At the r2SCAN+rVV10 level, a substrate-free ZrO2 film 8 cation layers thick, cut parallel to the (-111) plane of the monoclinic P21/c crystal (F substituted for O at 2 F per O, 4 O replaced per 44 Å² on each face) (remark: not checked against measurements) shows a surface energy γ (mean of both faces, relative to the crystal and free HF and H2O at 0 K) of -1.17 J/m2, a relative energy ΔE with the bulk m-phase (P21/c) and isolated HF and H2O at 0 K as reference states of -202.9 meV per cation, a total-energy change per oxygen atom of the bare film replaced by 2 F, with uptake of HF and release of H2O (exothermic if negative) of -1.755 eV, a magnitude of the vacuum-level step across the film of 0.00 eV and an ionization potential change ΔI compared with the bare slab (bulk valence band top to vacuum level, both faces averaged) of 2.36 eV.